Calculated properties

crystal & symmetry & method & theoretical direct gap E$_{g}$^dir [eV] \\
\hline
Cs$_{3}$YF$_{6}$ & #148 & r2SCAN meta-GGA & 7.14 \\